DFT results

* Sc4Rh3Cu [P4/mmm], neutral Cu-on-Sc antisite (14-fold site), 32-atom cell: r2SCAN+SOC electronic density of states near the Fermi level (within about 0.4 eV) 0.463 states/eV per atom